CuNiZr4 (space group Cmmm); r2SCAN meta-GGA (remark: without LO-TO splitting); highest zone-center phonon frequency: 223 cm-1
Ni3ScMg2 (space group P4/mmm); HSE06 hybrid DFT (remark: without LO-TO splitting); highest zone-center phonon frequency: 339 cm-1